First-principles data

According to r²SCAN molecular dynamics, the recoil ejection of NH from the surface of β-Si3N4(0001) with 6.0 F and 6.0 NH per nm² (kick along the outward normal to the group NH as a whole, which has 2 N-Si bonds to the surface and whose N lies 1.32 Å below the highest atom, 1.50 nm² cell at 0 K, one trajectory after a recoil of 12.06 eV) has a NH restoring force (t = 4.46 fs) of 6.88 eV/Å, a NH restoring force (t = 9.73 fs) of 7.29 eV/Å, a NH restoring force (t = 16.45 fs) of 3.42 eV/Å, a NH restoring force (t = 24.87 fs) of 1.80 eV/Å, a NH restoring force (t = 35.13 fs) of 1.17 eV/Å and a NH restoring force (t = 47.59 fs) of 1.22 eV/Å.